Bi4 Cl1 O4 P1 [No. 12] was studied in GGA-PBEsol, where its bulk modulus equals 68 GPa.
N2 V1 Zr1 [No. 164] (biaxial ε∥ = -1.5%, (0001) plane) was studied in GGA-PBEsol (remark: without LO-TO splitting), where its highest phonon wavenumber at q = 0 (without LO–TO splitting) equals 602 cm-1.
PtNiGeSi [Pmn21] (-0.8% uniaxial strain along [001]) was studied in GGA-PBEsol, where its electronic density of states near the Fermi level (within about 0.2 eV) equals 0.263 states/eV per atom, its strain-induced change in total energy equals 0.474 meV per atom and its longitudinal stress in uniaxial tension (+) or compression (−) equals -1.288 GPa.
Within rev-vdW-DF2, ordered WSe1.5Te0.5 [No. 156] (uniaxial strain ε = -2% along [11-20]) is found to have a volume of 21 Å^3/atom.
Ag1 Al5 Te8 [No. 216] was studied in PET-MAD-S 1.6 (machine-learned potential), where its bulk modulus equals 55 GPa.
Within GFN1-xTB (tight binding), ZrMoS4 [Cm] (remark: doubtful: it relaxed to a cell whose proportions differ from the given one's by over 8%) is found to have a volume of 19 Å^3/atom.
Within GGA-PBEsol, Ni3 Sb1 [No. 194] (biaxial ε∥ = +0.5%, (0001) plane) is found to have an electronic density of states near the Fermi level (within about 0.2 eV) of 0.797 states/eV per atom, a strain-induced change in total energy of 0.608 meV per atom and a mean in-plane normal stress in the tension-positive convention of 1.378 GPa.
Ga1 Sb11 [No. 8] was studied in GGA-PBEsol, where its formation energy from the elements equals 0.0 eV atom⁻¹.